First-principles data

Ca3S2Cl2 (C2/m)
functional: HSE06
theoretical E_gap: 4.30 eV

tetragonal ZnAg3La (I4mm)
functional: r2SCAN
L*: 84
CIE 1976 a* coordinate: 6
color parameter b*: 4
metric chroma C*_ab: 7

monoclinic TaAlS4 (P2/m)
functional: r2SCAN+rVV10
dE_g/dP: -102 meV/GPa
theoretical slope of E_g versus the natural logarithm of volume: 3.07 eV
theoretical derivative of the smallest direct gap with respect to ln V: 3.07 eV
hydrostatic bulk modulus: 29.9 GPa

orthorhombic Zr3Sc (Imm2)
functional: r2SCAN
real part of the relative permittivity at 633 nm: -0.06
imaginary dielectric function ε_2(633 nm): 29

orthorhombic TiRb2Br5 (Pmmm)
functional: r2SCAN+U+rVV10
mean atomic volume: 35.5 Å³ per atom

tetragonal SnAl3Cu4La2 (P-4m2)
functional: r2SCAN
real part of the relative permittivity at 633 nm: -1.3
imaginary dielectric function ε_2(633 nm): 16

tetragonal Ca2P (I4/mmm)
functional: r2SCAN+rVV10
3d-projected local density of states at the Fermi level per eV per calcium atom: 0.19
3p-projected local density of states at the Fermi level per eV per phosphorus atom: 0.038

tetragonal SnInAgSe4 (I-4)
functional: r2SCAN+rVV10
Ag-site V_zz: 1.62 ×10²¹ V/m²
EFG asymmetry parameter η at the Ag site: 0.00
In-site V_zz: 3.63 ×10²¹ V/m²
EFG asymmetry parameter η at the In site: 0.00
magnitude of e²qQ/h at the In site: 67.7 MHz
highest zero-field quadrupole resonance frequency of the In nuclei: 11.3 MHz

tetragonal GaMnFe2 (I4/mmm)
functional: r2SCAN
reflectivity for light of wavelength 450 nm: 48 %
reflectivity for light of wavelength 550 nm: 51 %
reflectivity for light of wavelength 633 nm: 60 %
reflectivity for light of wavelength 650 nm: 61 %

triclinic LiCrVP2O10H2 (P1)
functional: r2SCAN+U
theoretical E_gap: 1.15 eV

MgCo6AsP3 (Amm2)
functional: r2SCAN
magnitude of e²qQ/h at the As site: 62.3 MHz
highest zero-field quadrupole resonance frequency of the As nuclei: 32.8 MHz

Sr5Al5Ge (P-6m2)
functional: r2SCAN
absorptive part of the interband relative permittivity at 0.5 eV: 22
absorptive part of the interband relative permittivity at 0.75 eV: 19
absorptive part of the interband relative permittivity at 1 eV: 23
absorptive part of the interband relative permittivity at 1.25 eV: 30
absorptive part of the interband relative permittivity at 1.5 eV: 25
absorptive part of the interband relative permittivity at 2 eV: 21